Simulation summary

Within a calculation of effective masses (r2SCAN on HSE06's structure, without spin-orbit coupling), Tl₂CaO₂ (R-3m, rhombohedral) is found to have a hole mass in the lightest direction of 0.71 mₑ, a hole mass in the heaviest direction of 1.13 mₑ, a holes' distance to the next band at their edge of 1.01 eV, an electrons' least distance to the next band, among the states near their edge of 0.33 eV and a holes' least distance to the next band, among the states near their edge of 0.57 eV.
Within a calculation of effective masses (r2SCAN on HSE06's structure, without spin-orbit coupling), PbNb₂O₆ (P-31m, trigonal) is found to have a hole mass in the lightest direction of 0.60 mₑ, a hole mass in the heaviest direction of 0.75 mₑ, a holes' distance to the next band at their edge of 1.64 eV, an electrons' least distance to the next band, among the states near their edge of 0.12 eV and a holes' least distance to the next band, among the states near their edge of 1.54 eV.
Within a calculation of effective masses (r2SCAN on HSE06+D3's structure, without spin-orbit coupling), LiSrAs (Pnma, orthorhombic) is found to have a hole mass in the lightest direction of 0.27 mₑ, a hole mass in the heaviest direction of 0.95 mₑ, a holes' distance to the next band at their edge of 0.12 eV, an electrons' least distance to the next band, among the states near their edge of 0.44 eV, a holes' least distance to the next band, among the states near their edge of 0.06 eV and a mean mass of the heavier carrier in r2SCAN of 0.50 mₑ.
MgHfN2 (I41/amd) was studied in a calculation of effective masses (r2SCAN on HSE06's structure, without spin-orbit coupling), where its hole mass in the lightest direction equals 0.59 mₑ, its hole mass in the heaviest direction equals 0.74 mₑ, its holes' distance to the next band at their edge equals 0.00 eV, its electrons' least distance to the next band, among the states near their edge equals 2.06 eV and its holes' least distance to the next band, among the states near their edge equals 0.00 eV.
Within a calculation of effective masses (r2SCAN on HSE06's structure, without spin-orbit coupling), Th₃N₄ (R-3m, rhombohedral) is found to have a hole mass in the lightest direction of 0.72 mₑ, a hole mass in the heaviest direction of 28.72 mₑ, a holes' distance to the next band at their edge of 0.78 eV, an electrons' least distance to the next band, among the states near their edge of 1.01 eV and a holes' least distance to the next band, among the states near their edge of 0.53 eV.
Within a calculation of effective masses (r2SCAN on HSE06's structure, without spin-orbit coupling), SrZn₃O₄ (I-42m, tetragonal) is found to have a hole mass in the lightest direction of 2.24 mₑ, a hole mass in the heaviest direction of 5.75 mₑ, a holes' distance to the next band at their edge of 0.10 eV, an electrons' least distance to the next band, among the states near their edge of 3.86 eV and a holes' least distance to the next band, among the states near their edge of 0.01 eV.
NaTaTe2 (P63/mmc) was studied in a calculation of effective masses (r2SCAN on HSE06+D3's structure, without spin-orbit coupling), where its hole mass in the lightest direction equals 0.34 mₑ, its hole mass in the heaviest direction equals 7.78 mₑ, its holes' distance to the next band at their edge equals 0.00 eV, its electrons' least distance to the next band, among the states near their edge equals 0.60 eV, its holes' least distance to the next band, among the states near their edge equals 0.00 eV and its mean mass of the heavier carrier in r2SCAN equals 0.50 mₑ.
TlSbS₂ (P2₁/m, monoclinic) was studied in a calculation of effective masses (r2SCAN on HSE06's structure, without spin-orbit coupling), where its hole mass in the lightest direction equals 0.473 mₑ, its hole mass in the heaviest direction equals 0.997 mₑ, its holes' distance to the next band at their edge equals 0.36 eV and its greatest mass of either carrier in any direction equals 1.00 mₑ.
Within a calculation of effective masses (r2SCAN on HSE06's structure, without spin-orbit coupling), SrGa₂O₄ (R-3m, rhombohedral) is found to have a hole mass in the lightest direction of 2.39 mₑ, a hole mass in the heaviest direction of 3.23 mₑ, a holes' distance to the next band at their edge of 0.46 eV, an electrons' least distance to the next band, among the states near their edge of 2.59 eV and a holes' least distance to the next band, among the states near their edge of 0.00 eV.
γ-LiBO₂ was studied in a calculation of effective masses (r2SCAN on HSE06's structure, without spin-orbit coupling), where its hole mass in the lightest direction equals 1.62 mₑ, its hole mass in the heaviest direction equals 2.01 mₑ, its holes' distance to the next band at their edge equals 0.28 eV, its electrons' least distance to the next band, among the states near their edge equals 0.99 eV and its holes' least distance to the next band, among the states near their edge equals 0.19 eV.
InBr (I4₁/amd, tetragonal) was studied in a calculation of effective masses (r2SCAN on HSE06+D3's structure, without spin-orbit coupling), where its hole mass in the lightest direction equals 0.25 mₑ, its hole mass in the heaviest direction equals 11.74 mₑ, its density-of-states mass of the holes equals 1.42 mₑ, its holes' distance to the next band at their edge equals 1.07 eV and its holes' least distance to the next band, among the states near their edge equals 0.74 eV.
Within a calculation of effective masses (r2SCAN on HSE06+D3's structure, without spin-orbit coupling), PtS₂ (P-3m1, trigonal) is found to have a hole mass in the lightest direction of 0.45 mₑ, a hole mass in the heaviest direction of 0.70 mₑ, a holes' distance to the next band at their edge of 1.61 eV, an electrons' least distance to the next band, among the states near their edge of 0.60 eV, a holes' least distance to the next band, among the states near their edge of 1.48 eV and a mean mass of the heavier carrier in r2SCAN of 0.59 mₑ.